Computed values

rev-vdW-DF2 run on the reaction CH2C(CH)C(CH2)O* → CH2C(C)C(CH2)O* + H* on Ru(10-11) (remark: not checked against measurements) finished: reaction energy (each species adsorbed separately) = -0.48 eV
RPBE//rev-vdW-DF2 run on the reaction MoCp2Cl* + Al(CH3)3Cl* → Mo(CH3)Cp2Cl* + Al(CH3)2Cl* on Mo(110) (remark: this method puts whole depositions too far uphill; a pose with a barely broken bond is lower) finished: reaction energy (each species adsorbed separately) = -0.38 eV